First-principles data

1. As2BaNiV in I-4m2, No. 119: r2SCAN lattice constant a 4.016 Å, lattice constant c 13.17 Å, density 6.202 g/cm³, mean distance to the nearest neighbour 2.624 Å, mean distance from As to its 4 nearest neighbours 2.420 Å
2. Cl4Cs2F2Se in I4/mmm, No. 139, Bi-for-Se substitution (Bi(Se)), 1/4 substitution: r2SCAN lattice constant a 7.154 Å, lattice constant c 10.35 Å, mean distance from the doped site to its 2 nearest neighbours 2.142 Å, change in volume per atom 1.248 %
3. GaInSeTe in P3m1, No. 156: HSE06+D3 lattice constant a 4.049 Å, lattice constant c 8.593 Å, density 5.324 g/cm³, mean distance to the nearest neighbour 2.626 Å, mean spacing of the layers 8.592 Å
4. GeHf2Si7Ti2 in C2, No. 5, Zn-for-Ge substitution (Zn(Ge)), 1/4 substitution: r2SCAN lattice constant a 8.751 Å, lattice constant b 8.485 Å, lattice constant c 4.941 Å, mean distance from the doped site to its 14 nearest neighbours 2.894 Å, change in volume per atom 0.153 %
5. Ga2Se6Zn3 in R3, No. 146, In-for-Zn substitution (In(Zn)), 1/9 substitution: r2SCAN lattice constant a 6.926 Å, lattice constant c 19.59 Å, mean distance from the doped site to its 4 nearest neighbours 2.708 Å, change in volume per atom 2.569 %
6. GaBPSb in P3m1, Si substituting for P, 1 in 9: r2SCAN lattice constant a 3.754 Å, lattice constant c 6.313 Å, mean distance from the doped site to its nearest neighbour 2.010 Å, change in volume per atom 0.271 %
7. CoPt9Sn2 in P4/mmm, No. 123, Al-for-Sn substitution (Al(Sn)), 1/4 substitution: PBEsol (remark: not the ground state) lattice constant a 3.929 Å, lattice constant c 11.81 Å, mean distance from the doped site to its 12 nearest neighbours 2.771 Å, change in volume per atom -1.606 %
8. Nb14RhW in Cmmm, No. 65: r2SCAN lattice constant a 6.516 Å, lattice constant b 9.338 Å, lattice constant c 9.211 Å
9. TlIO4 (thallium periodate) in I41/a, No. 88: HSE06 lattice constant a 6.012 Å, lattice constant c 13.03 Å, density 5.575 g/cm³, mean distance to the nearest neighbour 1.965 Å, shortest distance between two atoms 1.768 Å
10. Al6Cu3Sr2, (10-10) thin film, ~13 Å thick, indexed on the ordered crystal's axes: PBEsol lattice constant a 4.155 Å, lattice constant b 7.718 Å, mean distance to the nearest neighbour 2.576 Å, height between the outermost atoms 11.20 Å
11. BaCaGe in Pnma, No. 62, Bi-for-Ca substitution (Bi(Ca)), 1/8 substitution: r2SCAN lattice constant a 8.468 Å, lattice constant b 5.000 Å, lattice constant c 9.497 Å, mean distance from the doped site to its 4 nearest neighbours 3.148 Å, change in volume per atom 0.472 %
12. AlIn2N6Sc3 in Pmm2, No. 25, Zr-for-Sc substitution (Zr(Sc)) (site 2 of 3), 1/12 substitution: r2SCAN lattice constant a 3.165 Å, lattice constant b 4.520 Å, lattice constant c 9.543 Å, mean distance from the doped site to its 6 nearest neighbours 2.219 Å, change in volume per atom 0.402 %
13. GaSn2Y6 in P-62m, No. 189: r2SCAN lattice constant a 8.264 Å, lattice constant c 4.321 Å
14. CaIrO4 in C2/c: r2SCAN (remark: doubtful: the cell's symmetry or starting geometry may have kept it from a lower structure) lattice constant a 7.253 Å, lattice constant b 8.397 Å, β of the conventional cell 115.7 °
15. Al5In2Sb7 in Imm2, No. 44: r2SCAN lattice constant a 4.442 Å, lattice constant b 31.09 Å, lattice constant c 6.277 Å
16. CdHgTe4Zn2 in Amm2, No. 38: r2SCAN lattice constant a 4.467 Å, lattice constant b 8.925 Å, lattice constant c 12.77 Å
17. BaIrO3 (barium iridate) in C2/c, No. 15, K-for-Ba substitution (K(Ba)) (10-fold site), 1/6 substitution: r2SCAN lattice constant a 5.728 Å, lattice constant b 9.881 Å, lattice constant c 14.32 Å, mean distance from the doped site to its 10 nearest neighbours 2.843 Å, change in volume per atom -1.129 %
18. orthorhombic CuGeO3 in Pmma, Bi substituting for Ge, 12.5% Bi: r2SCAN+D3(BJ) (remark: not the ground state) lattice constant a 8.202 Å, lattice constant b 2.986 Å, lattice constant c 4.884 Å, mean distance from the doped site to its 4 nearest neighbours 2.099 Å, change in volume per atom 1.911 %
19. AgInSe4Si in I-4, No. 82, Hf-for-In substitution (Hf(In)), 1/5 substitution: r2SCAN lattice constant a 5.801 Å, lattice constant c 10.88 Å, mean distance from the doped site to its 4 nearest neighbours 2.566 Å, change in volume per atom 0.350 %
20. AlTe2Y6 in P-62m, No. 189: r2SCAN lattice constant a 8.298 Å, lattice constant c 4.266 Å
21. La2CrAl3 in P63/mmc, Mo substituting for Cr, 1 in 6: r2SCAN lattice constant a 5.814 Å, lattice constant c 9.203 Å, mean distance from the doped site to its 6 nearest neighbours 2.801 Å, change in volume per atom -0.356 %
22. rutile tin dioxide in P42/mnm, No. 136, Ta-for-Sn substitution (Ta(Sn)), 1/8 substitution: r2SCAN lattice constant a 4.772 Å, lattice constant c 3.219 Å, mean distance from the doped site to its 6 nearest neighbours 2.014 Å, change in volume per atom 1.079 %
23. EuGeLi2S4 in I-42m, No. 121, Co-for-Li substitution (Co(Li)), 1/8 substitution: PBEsol lattice constant a 6.445 Å, lattice constant c 7.415 Å, mean distance from the doped site to its 4 nearest neighbours 2.200 Å, change in volume per atom -2.065 %
24. rock-salt TiN in Fm-3m, Sc substituting for Ti, 12.5% Sc: r2SCAN lattice constant a 4.270 Å, mean distance from the doped site to its 6 nearest neighbours 2.171 Å, change in volume per atom 2.143 %